## MoAu8 (I4/mmm)
OFR2 results
mean density of states in a window of roughly ±0.2 eV centred on E$_{F}$: 0.572 states/eV per atom
degree of spin polarisation around E$_{F}$: 4.16 %
largest atomic spin magnetic moment: 2.400 μB

## hexagonal dimagnesium silicide (P$\bar{6}$2m, hexagonal)
vdW-DF2 results
mean density of states in a window of roughly ±0.2 eV centred on E$_{F}$: 0.240 states/eV per atom

## orthorhombic Mg$_{2}$Pd$_{2}$Al (Immm, orthorhombic), uniaxial strain ∥ [001]: +0.5%
DFT (r2SCAN) results
mean density of states in a window of roughly ±0.2 eV centred on E$_{F}$: 0.361 states/eV per atom
E$_{strain}$: 0.081 meV/atom
σ$_{uniaxial}$ (tensile > 0): 0.388 GPa

## hexagonal TaZn$_{3}$ (P$\bar{6}$m2, hexagonal), constrained to the TaAu$_{3}$ lattice
DFT (LDA) results
mean density of states in a window of roughly ±0.2 eV centred on E$_{F}$: 0.572 states/eV per atom
mean magnitude of the group velocity on the Fermi surface: 5.020 10⁵ m/s

## hexagonal molybdenum monophosphide (P$\bar{6}$m2, hexagonal), [11$\bar{2}$0]–[1$\bar{1}$00] shear strain: +0.75%
DFT (r2SCAN) results
mean density of states in a window of roughly ±0.2 eV centred on E$_{F}$: 0.376 states/eV per atom
mean magnitude of the group velocity on the Fermi surface: 6.346 10⁵ m/s
direction-averaged Drude plasma frequency: 5.482 eV
orientation-averaged ρλ product: 11.50 10⁻¹⁶ Ω m²
E$_{strain}$: 0.304 meV/atom
shearing stress (τ): 0.894 GPa

## trigonal diindium sulfide (P$\bar{3}$m1, trigonal)
DFT (LDA) results
mean density of states in a window of roughly ±0.2 eV centred on E$_{F}$: 0.308 states/eV per atom
mean magnitude of the group velocity on the Fermi surface: 8.963 10⁵ m/s

## CaAg4Sb2 (R-3m)
rSCAN results
mean density of states in a window of roughly ±0.2 eV centred on E$_{F}$: 0.143 states/eV per atom

## tetragonal La$_{2}$PdCu (P4/mmm, tetragonal)
DFT-PBEsol results
mean density of states in a window of roughly ±0.2 eV centred on E$_{F}$: 1.025 states/eV per atom
mean magnitude of the group velocity on the Fermi surface: 3.893 10⁵ m/s
Voigt–Reuss–Hill shear modulus: 14.38 GPa
aggregate Young's modulus Y (VRH): 40.21 GPa
elastic constant C$_{11}$: 88.62 GPa
elastic constant C$_{12}$: 58.01 GPa

## rhombohedral Mg$_{3}$VRh$_{4}$ (R$\bar{3}$m, rhombohedral)
DFT-PBEsol results
mean density of states in a window of roughly ±0.2 eV centred on E$_{F}$: 0.440 states/eV per atom
Voigt–Reuss–Hill shear modulus: 75.59 GPa
aggregate Young's modulus Y (VRH): 195.1 GPa
elastic constant C$_{11}$: 258.2 GPa
elastic constant C$_{12}$: 106.7 GPa
elastic constant C$_{13}$: 97.78 GPa

## ZrBiSe (Immm), on the lattice of ZrSbSe
DFT (LDA) results
mean density of states in a window of roughly ±0.2 eV centred on E$_{F}$: 0.180 states/eV per atom

## cubic CrCo$_{3}$ (Pm$\bar{3}$m, cubic)
DFT (LDA) results
mean density of states in a window of roughly ±0.2 eV centred on E$_{F}$: 1.375 states/eV per atom
mean magnitude of the group velocity on the Fermi surface: 2.172 10⁵ m/s

## tetragonal YHfZr$_{2}$ (P4/mmm, tetragonal)
hybrid DFT (HSE06) results
mean density of states in a window of roughly ±0.2 eV centred on E$_{F}$: 1.424 states/eV per atom
mean magnitude of the group velocity on the Fermi surface: 3.214 10⁵ m/s
Voigt–Reuss–Hill shear modulus: 28.55 GPa
aggregate Young's modulus Y (VRH): 75.96 GPa
elastic constant C$_{11}$: 94.95 GPa
elastic constant C$_{12}$: 70.22 GPa

## orthorhombic La$_{2}$PtSn$_{3}$ (Imm2, orthorhombic)
DFT (LDA) results
mean density of states in a window of roughly ±0.2 eV centred on E$_{F}$: 0.561 states/eV per atom

## hexagonal CaNiSi$_{2}$ (P6$_{3}$/mmc, hexagonal)
r2SCAN+rVV10 results
mean density of states in a window of roughly ±0.2 eV centred on E$_{F}$: 0.295 states/eV per atom

## orthorhombic Ti$_{3}$Mo (Cmmm, orthorhombic)
r2SCAN+D3(BJ)-ATM results
mean density of states in a window of roughly ±0.2 eV centred on E$_{F}$: 1.361 states/eV per atom

## trigonal NbWSe$_{2}$Te$_{2}$ (P3m1, trigonal)
rVV10 results
mean density of states in a window of roughly ±0.2 eV centred on E$_{F}$: 0.576 states/eV per atom
Voigt–Reuss–Hill shear modulus: 25.39 GPa
aggregate Young's modulus Y (VRH): 63.88 GPa
elastic constant C$_{11}$: 125.0 GPa
elastic constant C$_{12}$: 35.34 GPa
elastic constant C$_{13}$: 14.49 GPa

## Ta3W2 (I4/mmm)
r2SCAN-L results
mean density of states in a window of roughly ±0.2 eV centred on E$_{F}$: 0.912 states/eV per atom

## cubic Ti$_{3}$InB (Pm$\bar{3}$m, cubic)
hybrid DFT (HSE06) results
mean density of states in a window of roughly ±0.2 eV centred on E$_{F}$: 0.482 states/eV per atom
Voigt–Reuss–Hill shear modulus: 109.8 GPa
aggregate Young's modulus Y (VRH): 261.5 GPa
elastic constant C$_{11}$: 329.3 GPa
elastic constant C$_{12}$: 46.90 GPa
elastic constant C$_{44}$: 92.71 GPa

## monoclinic ordered Zr$_{0.5}$Hf$_{0.5}$SeTe (P2/m, monoclinic), constrained to the ZrTiSe$_{2}$Te$_{2}$ lattice
HSE06+D3(BJ) results
mean density of states in a window of roughly ±0.2 eV centred on E$_{F}$: 0.128 states/eV per atom

## tetragonal BaAu$_{2}$GaGe (I$\bar{4}$m2, tetragonal), biaxially strained by -2.25% in the (110) plane, cell otherwise fixed
hybrid DFT (HSE06) results
mean density of states in a window of roughly ±0.2 eV centred on E$_{F}$: 0.359 states/eV per atom
E$_{strain}$: 10.45 meV/atom
average in-plane stress (tensile positive): -3.523 GPa

## rhombohedral Ba$_{2}$AuCu (R3m, rhombohedral), uniaxial strain ∥ [1$\bar{1}$00]: +2.4%
HSEsol results
mean density of states in a window of roughly ±0.2 eV centred on E$_{F}$: 0.507 states/eV per atom
mean magnitude of the group velocity on the Fermi surface: 3.800 10⁵ m/s
E$_{strain}$: 2.474 meV/atom
σ$_{uniaxial}$ (tensile > 0): 0.888 GPa

## hexagonal Sc$_{3}$Au$_{2}$Sn$_{3}$ (P$\bar{6}$2m, hexagonal)
DFT (r2SCAN) results
mean density of states in a window of roughly ±0.2 eV centred on E$_{F}$: 0.529 states/eV per atom

## tetragonal SrScPd$_{2}$Al (I$\bar{4}$m2, tetragonal)
hybrid DFT (HSE06) results
mean density of states in a window of roughly ±0.2 eV centred on E$_{F}$: 0.525 states/eV per atom

## Ti2ZnN (P63/mmc), +1.2% uniaxial strain along [1-100]
hybrid DFT (HSE06) results
mean density of states in a window of roughly ±0.2 eV centred on E$_{F}$: 0.328 states/eV per atom
E$_{strain}$: 1.819 meV/atom
σ$_{uniaxial}$ (tensile > 0): 3.709 GPa